Computed values

Within PBEsol on rescaled r²SCAN geometries, the N-O pair (interstitial N and interstitial O) in Ru (P63/mmc) (96-site supercell) (remark: not checked against measurements) is found to have a binding energy (of the most stable configuration found, positive if they attract) of 0.017 eV.
Within PBEsol on rescaled r²SCAN geometries, the Ta-P pair (Ta on Cu's site and P on Cu's site) in Cu (Fm-3m) (108-site supercell, 3.59 Å apart, on lattice sites 3.57 Å apart, sharing 4 host neighbours) (remark: the same calculation in r2SCAN missed its lab check on indium's pairs in Cu and Ag) is found to have a binding energy (positive if they attract) of -0.136 eV.
The N_i–P_Mo defect pair in Mo (Im-3m) (108-site cell, 2.84 Å separation, no common host neighbours, N with 5 Mo neighbours) was studied in PBEsol on rescaled r²SCAN geometries (remark: not checked against measurements; the interaction reaches far, so further shells and periodic images may matter; may not be converged with the k-mesh), where its binding energy (positive if they attract) equals -0.024 eV.
a single F atom on suspended graphene containing a double vacancy was studied in rev-vdW-DF2 on r²SCAN+rVV10 geometries (remark: barely checked against measurements), where its binding energy (at its deepest site, against the free atom, positive if bound) equals 2.91 eV, its energy relative to ½ F2 (at its deepest site) equals -1.73 eV and its energy relative to an adatom on the pristine sheet (at its deepest site) equals -1.02 eV.
one silicon atom on free-standing monolayer hexagonal BN with a four-atom pore made by removing one B and its three neighbours was studied in rev-vdW-DF2 on r²SCAN+rVV10 geometries (remark: barely checked against measurements), where its binding energy (at its deepest site, against the free atom, positive if bound) equals 2.64 eV and its energy relative to an adatom on the pristine sheet (at its deepest site) equals -1.87 eV.
Within PBEsol on rescaled r²SCAN geometries, the Ru_Al + O_i defect complex in Al (Fm-3m) (cell with 108 lattice sites, defect–defect distance 4.35 Å, 1 bridging host atom, O 4-fold coordinated to Al) (remark: not checked against measurements; may not be converged with the k-mesh) is found to have a binding energy (positive if they attract) of -0.008 eV.
single Nb atom on suspended 1H-MoS2 monolayer with three S-column vacancies surrounding a single ring was studied in HSE06+rVV10 on r²SCAN+rVV10 geometries (remark: the same calculation in r2SCAN+rVV10 missed its lab check), where its binding energy (at its deepest site, against the free atom, positive if bound) equals 7.10 eV, its energy relative to the free atom (at the transition state for passing through) equals -4.77 eV, its energy relative to an adatom on the pristine sheet (at its deepest site) equals -4.42 eV and its energy relative to an adatom on the pristine sheet (at the transition state for passing through) equals -2.09 eV.
The Ru-O pair (Ru on Ir's site and O off-centre on a vacant Ir site) in Ir (Fm-3m) (108-site supercell, 2.96 Å apart, on lattice sites 2.72 Å apart, sharing 1 host neighbour, O beside 3 Ir) was studied in PBEsol on rescaled r²SCAN geometries (remark: the same calculation in r2SCAN missed its lab check on indium's pairs in Cu and Ag; may include binding to the vacancy beside O), where its binding energy (positive if they attract) equals -0.104 eV.